Simulation summary

rVV10 gives YMnSi in P4/nmm a lowest optical phonon at the zone centre (negative if imaginary) of 127.6 cm⁻¹.
DFT-PBEsol predicts that HfMg5 in P2/m has a volume of 22 Å³/atom.
DFT-r2SCAN predicts that CdLaAg2 in R-3m (remark: doubtful) has a lattice constant c of 13.84 Å and a mean distance from the Cd site to its 6 nearest neighbours of 2.927 Å.
r²SCAN+rVV10 predicts that As2Se3 in P-3m1 has a calculated smallest direct gap of 0.659 eV. Experimentally, As2Se3 (phase not stated) has a smallest direct gap of 2.2 eV (single crystal, optical absorption and photoconduction).
PET-OMat-S (machine-learned potential) predicts that Ge2SiSn2 in R3m (at p = 6 GPa) (remark: without LO-TO splitting) has a highest zone-center phonon of 388 cm-1.
SevenNet-l3i5 (machine-learned potential) predicts that Co9Mo2V in P-3m1 has a formation energy of -0.1 eV/atom.
DFT-PBEsol gives Lu2SSe2 in Immm a transverse speed of sound in a polycrystal of 2.114 km/s and an elastic Debye temperature of 238.4 K.
DFT (LDA) gives IrMgTlZr in F-43m an elastic constant C44 of 84.32 GPa and a Poisson's ratio (Hill average) of 0.386.
PET-MAD-S 1.6 (machine-learned potential) predicts that MoSi6TaW in Fmm2 has a bulk modulus of 179 GPa.
DFT-PBEsol gives HgMg2STe2 in Imm2 a lowest optical phonon at the zone centre (negative if imaginary) of 23.99 cm⁻¹.
DFT-HSE06 gives NiTi2V in P4/mmm a formation energy of -0.2 eV/atom.
MACE-MPA-0 (machine-learned potential) predicts that L10 NiPd in P4/mmm has a highest zone-centre vibration of the computed cell of 199.9 cm⁻¹.